{"compound": "rhombohedral BiSb₃Se₃Te₃", "space_group": "R3m", "system": "-0.8% uniaxial deformation along [100]", "method": "PBE+D3(BJ)", "remark": "doubtful: the gap is so narrow that the bands may be inverted", "hole effective mass (harmonic mean over directions) [m0]": 0.106}
{"compound": "In3GaP4", "space_group": "P-43m", "system": "on the lattice of In3GaAs4", "method": "DFT-PBE", "average nearest-neighbor distance ⟨d_NN⟩ [Å]": 2.581, "average P-site bond length (4 nearest neighbors) [Å]": 2.634}
{"compound": "cubic SrFeRu₂O₆", "space_group": "Fm3̄m", "method": "DFT-PBE", "remark": "doubtful", "crystal density [g/cm^3]": 6.240, "average nearest-neighbor distance ⟨d_NN⟩ [Å]": 2.105, "unit-cell parameter a [Å]": 7.775, "average Fe-site bond length (12 nearest neighbors) [Å]": 2.749}
{"compound": "hexagonal Mn₂AsP₂", "space_group": "P6₃/mmc", "system": "(112̄0) plane strained biaxially by +2.25%", "method": "rev-vdW-DF2", "V/N [Å³ per atom]": 13.3}
{"compound": "monoclinic ordered AlP₀.₈₇₅As₀.₁₂₅", "space_group": "Cm", "system": "(010) plane strained biaxially by +2%", "method": "PBE+D3(BJ)", "remark": "doubtful", "m_e* [m0]": 0.21}
{"compound": "InBSb2", "space_group": "P3m1", "method": "MS2", "density of electronic states g(E) within roughly 0.2 eV on either side of the Fermi level [states/eV per atom]": 0.223, "mean carrier speed at the Fermi energy [10⁵ m/s]": 5.178}
{"compound": "ceria (cerium dioxide)", "space_group": "Fm3̄m", "method": "DFT-PBE", "remark": "doubtful", "m_e* [m0]": 3.22}
{"compound": "cubic Co₂RuAl", "space_group": "Fm3̄m", "method": "DFT-PBE", "enthalpy of formation [eV atom⁻¹]": -0.15}
{"compound": "monoclinic ordered In₀.₅Ga₁.₅O₃", "space_group": "Cm", "method": "DFT-PBEsol", "crystal density [g/cm^3]": 6.087, "average nearest-neighbor distance ⟨d_NN⟩ [Å]": 1.889, "unit-cell parameter a [Å]": 12.60, "unit-cell edge length b [Å]": 3.141, "lattice parameter c [Å]": 5.942, "conventional unit-cell parameter β [degrees]": 103.0}
{"compound": "rhombohedral scandia", "space_group": "R3m", "system": "+1.2% uniaxial deformation along [112̄0]", "method": "rigid-ion Morse (force field)", "E(ε) − E(0) [meV/atom]": 0.572, "uniaxial stress σ (positive in tension) [GPa]": 1.213}
{"compound": "hexagonal Pb₂Ti₂P₃Cl₃", "space_group": "P6̄m2", "method": "DFT-PBE", "lowest optical-branch frequency at the BZ center (negative for an imaginary mode) [cm⁻¹]": -75.81}
{"compound": "tetragonal PrCrC₂", "space_group": "P4₁", "method": "DFT-PBE", "unit-cell parameter a [Å]": 3.909, "lattice parameter c [Å]": 14.90}
{"compound": "TaW3C2", "space_group": "P63/mmc", "method": "DFT-PBEsol", "V/N [Å³ per atom]": 12.7}
{"compound": "monoclinic HfZrTi₂Si₄", "space_group": "Pm", "method": "DFT-PBE", "density of electronic states g(E) within roughly 0.2 eV on either side of the Fermi level [states/eV per atom]": 0.295}
{"compound": "rhombohedral ordered CdS₀.₂Se₀.₈", "space_group": "R3m", "method": "rSCAN", "enthalpy of formation [eV atom⁻¹]": -0.75}
{"compound": "MgZn4O5", "space_group": "Cm", "system": "+1% biaxial strain in the (100) plane", "method": "DFT-PBE", "maximum first-shell O–neighbour separation r_max [Å]": 2.016, "(100) out-of-plane strain [%]": -1.039}
{"compound": "trigonal HfTiTaN₃", "space_group": "P3̄m1", "system": "(0001) plane strained biaxially by -0.75%", "method": "CHGNet 0.3.0 (machine-learned potential)", "V/N [Å³ per atom]": 10.7}
{"compound": "In3GaSe4", "system": "sheet, +4.8% uniaxial strain in its plane, at right angles to a shortest lattice vector, other dimensions held", "method": "DFT-PBE", "E_vac − E_CBM [eV]": 4.81}
{"compound": "antimony triselenide", "system": "2D sheet", "method": "HSE06@PBE", "E_vac − E_CBM [eV]": 4.26}
{"compound": "IrRhPt6", "space_group": "P-6m2", "method": "DFT-r2SCAN", "V/N [Å³ per atom]": 15.1}
{"compound": "B20 ruthenium monosilicide", "system": "(110) plane strained biaxially by +1.5%", "method": "DFT-PBE", "V/N [Å³ per atom]": 13.5}
{"compound": "WMoSe4", "system": "sheet, on the lattice of WMoS4", "method": "DFT-PBEsol", "VBM depth below vacuum [eV]": 5.10}
{"compound": "V3MoO6", "space_group": "R3", "system": "+2.4% biaxial strain in the (0001) plane", "method": "PET-OMat-S (machine-learned potential)", "V/N [Å³ per atom]": 11.4}
{"compound": "orthorhombic SrCdAsI", "space_group": "Pmm2", "method": "SevenNet-l3i5+D3(BJ) (machine-learned potential)", "remark": "doubtful: it relaxed to a cell whose proportions differ from the given one's by over 8%; without LO-TO splitting", "highest-frequency Γ mode without LO–TO splitting [cm⁻¹]": 212}